DFT results

DFT (PBEsol) gives monoclinic Cd3PCl3 in Pm (remark: without LO-TO splitting) a highest zone-center phonon of 356 cm⁻¹.
PET-OMAD-S (machine-learned potential) gives orthorhombic Ag3InSb2 in Cmcm (remark: without LO-TO splitting) a highest zone-center phonon of 195 cm⁻¹.
PET-OMat-S (machine-learned potential) predicts that trigonal Pt2Pb3 in P-3m1 (remark: without LO-TO splitting) has a highest zone-center phonon of 111 cm⁻¹.
AM05 predicts that tetragonal Tl2MgH4 in I4/mmm (remark: without LO-TO splitting) has a highest zone-center phonon of 1214 cm⁻¹.